4H-SiC [P6_3mc, no. 186], H_i-C_Si complex, 4H polytype, charge state 0, point group Cs by HSE06 at r2SCAN's lattice → bond length H-C (the shortest at the defect) 1.096 Å, mean distance from C to 3 C neighbours (for the defect's C) 1.571 Å